Simulation summary

crystal & system & theory & remark & mean ICOHP of the intact back bonds to Si before the modification (surface Si bonded to 1 Br of the added atoms) [eV] & mean ICOHP of the intact back bonds to Si after the modification (surface Si bonded to 1 Br of the added atoms) [eV] \\
\hline
initially unpassivated silicon (111), 2×2 adatom model with rest atoms, after adsorbing 11.7 bromine atoms per nm² & periodic surface cell, 1.53 nm² in area & r²SCAN+rVV10 & a rebuilt layer, which a real surface needn't reach; from a provisional projection; this coverage is unstable against its neighbours, or a lower structure was missed & -5.14 & -5.43 \\